According to r²SCAN+rVV10//rev-vdW-DF2, the reaction Ru(C2H5)Cp(CO)2* → Ru(C2H5)(CO)2* + (Cp)* on Ru(10-15) precovered with 8.9 O per nm² (1.69 nm² cell) (remark: the same calculation in rev-vdW-DF2 missed its lab check on clean surfaces' barriers; the layer has a lower arrangement that the search missed; the layer rearranges into a higher form than its reference, and a lower one may exist; the search may have missed a lower arrangement of the layer; DFT didn't follow the whole path) has an E$_{TS}$ relative to the gas-phase reactant of -0.50 eV.
According to harmonic transition-state theory on optB88-vdW//rev-vdW-DF2, the reaction IrCl3* → IrCl2* + Cl* on Si-terminated IrSi(011) (axes b < a < c) precovered with 3.8 N(CH3)2 per nm² (1.57 nm² cell) (remark: the same calculation in rev-vdW-DF2 missed its lab check on clean surfaces' barriers; the saddle has no imaginary mode on a rigid slab; the layer rearranges into a higher form than its reference, and a lower one may exist; an earlier saddle may be higher; may be too fast, as any rise to the separated fragments isn't counted) has a log10 of the reactive uptake coefficient at 300 °C, excluding site blocking by the layer of 0.0.
At the HSE06 hybrid DFT level, iridium on the magnesium site in normal spinel MgAl$_2$O$_4$ shows a free-to-bound emission linewidth at room temperature (electron capture in charge state +1) of 0.80 eV.
According to r2SCAN meta-GGA, a Ga atom (bonded to 5 O; 3.61 Å from the defect) at interstitial H (charge -1; as a hydroxyl; nearest metals Zn at 2.4 Å, Zn at 2.6 Å, Zn at 2.6 Å, Zn at 2.6 Å and Zn at 2.7 Å) in a-GaZnO (Ga:Zn = 1:2) (remark: such values missed their lab check; a learned potential made the glass; metals trap two of the electrons, and in HSE06 such forms are almost never as stable as charge +1; includes a lasting rearrangement of the glass) has a NQCC C_Q for Ga-71 of -7.6 MHz and an electric-field-gradient (EFG) asymmetry η of 0.79.
At the TASK on r²SCAN geometries level, MgZnO$_2$ (Pmc21) with 6.25% of the Zn sites occupied by Al (1.3×10²¹ cm⁻³) (ordered alloy, periodic array of neutral dopants, at the undoped r2SCAN lattice, no spin-orbit coupling) (remark: not checked against measurements) shows a Fermi level relative to the conduction band minimum of 1.021 eV.
At the HSE06 on r²SCAN geometries level, an O atom (bonded to 3 In and 1 Ga; 3.56 Å from the defect) at an O vacancy holding two H (charge +2; as one H on metal and a hydroxyl; the missing O was bonded to 3 In and 1 Ga; nearest metals Ga at 2.0 Å, In at 2.1 Å, In at 2.2 Å, In at 2.4 Å and In at 3.6 Å) in a-InGaO (In:Ga = 3:1) (remark: such values missed their lab check; a learned potential made the glass) shows a nuclear quadrupole coupling constant C_Q of ¹⁷O of -2.37 MHz.
At the HSE06-D3(BJ)//r²SCAN+rVV10 level, the reaction Zr* + 4 F* + 4 iPrOH(g) → Zr(OiPr)4(g) + 4 HF(g) at the added Zr atom (originally bonded to 6 F) on β-ZrF$_4$(100) bearing one additional ZrF$_4$ unit (1.54 nm² cell) (remark: r2SCAN+rVV10 missed its lab check on which materials etch) shows an overall ΔE per removed atom of 3.20 eV.
According to r²SCAN on r²SCAN+rVV10 geometries, a Cl atom (in Cl2Si; bonded to Si) of the adsorbed product of the step SiCl3* → SiCl2* + Cl* (earlier: Si2Cl6 dissociates at its bond to SiCl3; SiCl3 = trichlorosilyl) on β-Si$_3$N$_4$ (0001) surface without adsorbates (coverage 0.67 per nm²) (remark: the surface is metastable, as it has a lower form; the product may have lower forms) has a ground-state QTAIM charge of Cl of -0.70 e, a final-state partial charge on Cl from Bader analysis, including the charge of the core hole of 0.02 e and a Bader electrons gained by the adsorbate upon core-hole creation (overestimates the charge transfer) of 0.22.
According to HSE06 ΔSCF on r²SCAN geometries, a Ga atom (neighbours O at 1.84, 1.86, 1.87 and 1.94 Å; nearest metal Ga at 2.97 Å; 2.35 Å from the defect) at interstitial H (charge +1; as a hydroxyl; nearest metals Ga at 2.3 Å, Ga at 2.8 Å, Ga at 2.9 Å, Zn at 2.9 Å and Ga at 3.1 Å) in a-GaZnO (Ga:Zn = 5:1) (remark: not checked against measurements; a learned potential made the glass; without the cell's charged background, about 0.2 eV higher per unit of positive charge) has a ΔBE(Ga 2p) relative to the Ga mean in the defect-free film of 0.46 eV.
According to LAK ΔSCF on r²SCAN geometries, a Ga atom (neighbours O at 1.80, 1.81, 1.86 and 1.89 Å; nearest metal Ga at 2.96 Å) in a-GaZnO (Ga:Zn = 2:1) (defect-free, quenched sample 4) (remark: not checked against measurements; a learned potential made the glass) has a ΔBE(Ga 2p) relative to the Ga mean in the defect-free film of -0.04 eV.
At the r2SCAN meta-GGA level, a Zn atom (bonded to 4 O; 3.09 Å from the defect) at interstitial H (charge +1; as a hydroxyl; nearest metals Zn at 2.5 Å, In at 2.7 Å, Zn at 3.0 Å, Zn at 3.1 Å and Ga at 3.4 Å) in low-density non-crystalline InGaZnO$_4$ (mass density 5.24 g/cm³) (remark: not checked against measurements; a learned potential made the glass; includes a lasting rearrangement of the glass; without the cell's charged background, about 0.2 eV higher per unit of positive charge; with the core hole its sign may differ) shows an initial-state Zn 1s binding energy relative to the average for zinc in the defect-free film of -0.30 eV and an initial-state Zn 1s core-level shift (CLS) from the same atom's binding energy in the pristine structure of 0.08 eV.
According to r²SCAN ΔSCF, the O atom (of those within 4 Å) whose 1s level changes most at an O vacancy holding one H (charge +1) in non-crystalline In–Ga–Zn oxide with [In]:[Ga]:[Zn] = 3:2:1 (remark: not checked against measurements; a learned potential made the glass; without the cell's charged background, about 0.2 eV higher per unit of positive charge; some sites include a lasting rearrangement of the glass) has an average O 1s chemical shift from the mean oxygen binding energy in the defect-free film (25 sites) of 0.46 eV, a ΔBE(O 1s) relative to the O mean in the defect-free film (min of 25 sites) of -0.79 eV, a highest of 25 site-resolved oxygen 1s binding-energy shifts, with the oxygen mean in the defect-free film taken as zero of 1.57 eV, an average O 1s chemical shift for oxygen bonded to 3 Ga (3 sites, relative to the mean oxygen binding energy in the defect-free film) of 0.90 eV, an O 1s core-level shift (CLS) from the mean O 1s binding energy of the defect-free film, averaged over the 4 sites with 2 In and 2 Ga nearest neighbours of 0.84 eV and an O 1s core-level shift (CLS) from the mean O 1s binding energy of the defect-free film, averaged over the 5 sites with 3 In and 1 Ga nearest neighbours of 0.30 eV.